DFT results

With r2SCAN+rVV10, we obtain for tetragonal Ag2Ti (P4/nmm, no. 129) a density of states within about 0.2 eV of the Fermi level of 0.496 states/eV per atom. With r²SCAN, we obtain for tetragonal CGeLaPd (P4/nmm, no. 129) a density of states within about 0.2 eV of the Fermi level of 0.369 states/eV per atom. With r2SCAN-L, we obtain for Sc2NiP (Amm2) a density of states within about 0.2 eV of the Fermi level of 0.636 states/eV per atom and a mean Fermi velocity of 2.579 10⁵ m/s. With r²SCAN, we obtain for tetragonal ordered Hf0.75Zr0.25C (P4/mmm, no. 123) a density of states within about 0.2 eV of the Fermi level of 0.125 states/eV per atom. With PBEsol+SOC, we obtain for cubic trichromium silicide (Fm-3m, no. 225) (remark: doubtful) a density of states within about 0.2 eV of the Fermi level of 0.784 states/eV per atom, a largest spin moment on one atom of 1.354 μB and a largest orbital moment on one atom, in size of 0.009 μB. Calculations on tetragonal AgLi2Zn (P4/mmm, no. 123) (pressure: 6 GPa) with r²SCAN yield a density of states within about 0.2 eV of the Fermi level of 0.281 states/eV per atom. With r²SCAN, we obtain for orthorhombic Ir2Ru (Immm, no. 71) a density of states within about 0.2 eV of the Fermi level of 0.838 states/eV per atom, a mean Fermi velocity of 6.071 10⁵ m/s, a shear modulus (Hill average) of 245.8 GPa, a Young's modulus (Hill average) of 602.7 GPa, a Poisson's ratio (Hill average) of 0.226 and a longitudinal speed of sound in a polycrystal of 6.024 km/s. Calculations on tetragonal AgMg6Zn (I4/mmm, no. 139) with optB88-vdW yield a density of states within about 0.2 eV of the Fermi level of 0.343 states/eV per atom. With HSE12, we obtain for orthorhombic Hf2Mo (Cmcm, no. 63) a density of states within about 0.2 eV of the Fermi level of 0.679 states/eV per atom. Calculations on Hf2WAl3 (R-3m) (-1.5% uniaxial strain along [0001]) with HSE06 yield a density of states within about 0.2 eV of the Fermi level of 0.427 states/eV per atom, an energy relative to the unstrained cell of 3.044 meV/atom and a uniaxial stress, positive in tension of -3.774 GPa. Calculations on orthorhombic Mo4TaTi3 (Pmmm, no. 47) with r²SCAN (remark: doubtful) yield a density of states within about 0.2 eV of the Fermi level of 1.489 states/eV per atom. Calculations on tetragonal AlRu3Ti2 (P4/mmm, no. 123) (ε_biax = +2.4% in the (001) plane) with HSE06 yield a density of states within about 0.2 eV of the Fermi level of 0.331 states/eV per atom, an energy relative to the unstrained cell of 24.90 meV/atom and a mean in-plane stress, positive in tension of 11.23 GPa.